According to HSE06, MgCoRhSi (#216) has a computed E<sub>gap</sub> of 0.00 eV.
According to r2SCAN, ZrAgZn2 (P4/mmm) has a computed E<sub>gap</sub> of 0.00 eV.
According to HSE06, CoIrZnGe (#216) has a computed E<sub>gap</sub> of 0.00 eV.
According to HSE06, C18H14Cl4N2O6 (P-1) has a computed E<sub>gap</sub> of 3.06 eV.
According to HSE06, CsKUS<sub>3</sub> (#15) has a computed E<sub>gap</sub> of 2.54 eV.
According to r2SCAN, Li<sub>3</sub>Pd<sub>2</sub>Sb (#141) has a computed E<sub>gap</sub> of 0.00 eV.
At the HSE06 level, Tl<sub>3</sub>AuO<sub>6</sub> (#2) shows a computed E<sub>gap</sub> of 0.51 eV.
According to HSE06, Na2Ca(SO4)2 (C2/c) has a computed E<sub>gap</sub> of 7.61 eV.
According to HSE06, nickel metaphosphate (#15) has a computed E<sub>gap</sub> of 5.97 eV.
According to r2SCAN, TiBe12 (I4/mmm) has a computed E<sub>gap</sub> of 0.00 eV.
According to HSE06, Pd<sub>3</sub>Cu<sub>2</sub>Au<sub>8</sub> (#10) has a computed E<sub>gap</sub> of 0.00 eV.
At the HSE06 level, Li2CuCl4 (C2/m) shows a computed E<sub>gap</sub> of 2.98 eV.
At the HSE06 level, CaPt<sub>2</sub>Bi<sub>2</sub> (#11) shows a computed E<sub>gap</sub> of 0.00 eV.
At the r2SCAN level, NiRh<sub>2</sub>InB (#123) shows a computed E<sub>gap</sub> of 0.00 eV.
At the HSE06 level, Lu<sub>2</sub>CrH<sub>6</sub> (#225) shows a computed E<sub>gap</sub> of 1.60 eV.
At the r2SCAN level, Y2IrAl (P21/m) shows a computed E<sub>gap</sub> of 0.00 eV.